Computed values

Within revPBE, TiTa (Cmmm) (-2.4% uniaxial strain along [100]) is found to have a computed band gap of 0.00 eV.
A sheet of PbGeCTe (+2% biaxial strain in its plane) was studied in DFT (PBEsol), where its computed band gap equals 0.00 eV.